First-principles data

Q: What does r²SCAN+rVV10 give for Y6Bi2SbSe3 (C2/m)?
A: The shear modulus is 43.4 GPa, the Young's modulus is 108 GPa, the Poisson coefficient is 0.25, the mass density is 6.71 g/cm^3, the bulk modulus is 72.1 GPa and the universal anisotropy index (5G_V/GR + KV/KR − 6) is 1.3.

Q: What does r2SCAN give for YbFe2Al10 (Cmcm)?
A: The shear modulus is 74.9 GPa, the Young's modulus is 179 GPa, the Poisson coefficient is 0.20, the mass density is 4.62 g/cm^3, the bulk modulus is 98.5 GPa and the universal anisotropy index (5G_V/GR + KV/KR − 6) is 0.05.

Task: estimate the r2SCAN result for SrCaSi (P4/nmm).
Answer: shear modulus 20.9 GPa, Young's modulus 52.1 GPa, Poisson coefficient 0.25, mass density 2.75 g/cm^3, bulk modulus 34.3 GPa and universal anisotropy index (5G_V/GR + KV/KR − 6) 0.41

Q: What does r2SCAN give for Mn2VSe4 (C2/m)?
A: The shear modulus is 29.9 GPa, the Young's modulus is 78.1 GPa, the Poisson coefficient is 0.31, the mass density is 5.54 g/cm^3, the bulk modulus is 67.6 GPa and the universal anisotropy index (5G_V/GR + KV/KR − 6) is 0.42.

Q: What does r2SCAN give for BaZn2GaAl (I4mm)?
A: The shear modulus is 34.0 GPa, the Young's modulus is 84.0 GPa, the Poisson coefficient is 0.24, the mass density is 5.43 g/cm^3, the bulk modulus is 52.8 GPa and the universal anisotropy index (5G_V/GR + KV/KR − 6) is 0.40.

Q: What does r2SCAN give for V2Mo2Al3 (R-3m)?
A: The shear modulus is 62.3 GPa, the Young's modulus is 168 GPa, the Poisson coefficient is 0.35, the mass density is 6.15 g/cm^3, the bulk modulus is 181 GPa and the universal anisotropy index (5G_V/GR + KV/KR − 6) is 1.9.

Q: What does r2SCAN give for Zr2Ni7 (C2/m)?
A: The shear modulus is 80.6 GPa, the Young's modulus is 213 GPa, the Poisson coefficient is 0.32, the mass density is 8.66 g/cm^3, the bulk modulus is 197 GPa and the universal anisotropy index (5G_V/GR + KV/KR − 6) is 0.49.

Q: What does r2SCAN give for Ti10GeSb6 (P-31m)?
A: The shear modulus is 65.5 GPa, the Young's modulus is 167 GPa, the Poisson coefficient is 0.27, the mass density is 6.83 g/cm^3, the bulk modulus is 123 GPa and the universal anisotropy index (5G_V/GR + KV/KR − 6) is 0.47.

Q: What does r2SCAN give for Nb2V (I4/mmm)?
A: The shear modulus is 32.7 GPa, the Young's modulus is 91.5 GPa, the Poisson coefficient is 0.40, the mass density is 7.83 g/cm^3, the bulk modulus is 153 GPa and the universal anisotropy index (5G_V/GR + KV/KR − 6) is 1.0.

Task: estimate the r²SCAN+rVV10 result for Ba3P2Se8 (P-3m1).
Answer: shear modulus 17.9 GPa, Young's modulus 46.0 GPa, Poisson coefficient 0.28, mass density 4.88 g/cm^3, bulk modulus 35.2 GPa and universal anisotropy index (5G_V/GR + KV/KR − 6) 0.68

Q: What does r2SCAN give for Pd2CuAg (P4/mmm)?
A: The shear modulus is 48.0 GPa, the Young's modulus is 131 GPa, the Poisson coefficient is 0.36, the mass density is 10.9 g/cm^3, the bulk modulus is 154 GPa and the universal anisotropy index (5G_V/GR + KV/KR − 6) is 1.6.

Task: estimate the r2SCAN result for HfNi4Ag (F-43m).
Answer: shear modulus 94.2 GPa, Young's modulus 244 GPa, Poisson coefficient 0.29, mass density 11.2 g/cm^3, bulk modulus 196 GPa and universal anisotropy index (5G_V/GR + KV/KR − 6) 0.07

Q: What does r²SCAN+rVV10 give for C2H10Li2N2O8S2 (C2/c)?
A: The shear modulus is 18.5 GPa, the Young's modulus is 47.3 GPa, the Poisson coefficient is 0.28, the mass density is 2.03 g/cm^3, the bulk modulus is 35.2 GPa and the universal anisotropy index (5G_V/GR + KV/KR − 6) is 0.39.

Q: What does r2SCAN give for Nb10Ge6S (P-31m)?
A: The shear modulus is 103 GPa, the Young's modulus is 261 GPa, the Poisson coefficient is 0.27, the mass density is 8.30 g/cm^3, the bulk modulus is 191 GPa and the universal anisotropy index (5G_V/GR + KV/KR − 6) is 0.06.

Q: What does r2SCAN give for SrPd2SnSi (P4/nmm)?
A: The shear modulus is 34.0 GPa, the Young's modulus is 91.0 GPa, the Poisson coefficient is 0.34, the mass density is 7.20 g/cm^3, the bulk modulus is 92.7 GPa and the universal anisotropy index (5G_V/GR + KV/KR − 6) is 0.67.

Task: estimate the r2SCAN result for Sc5Hf3N8 (R-3m).
Answer: shear modulus 182 GPa, Young's modulus 435 GPa, Poisson coefficient 0.19, mass density 7.92 g/cm^3, bulk modulus 237 GPa and universal anisotropy index (5G_V/GR + KV/KR − 6) 0.00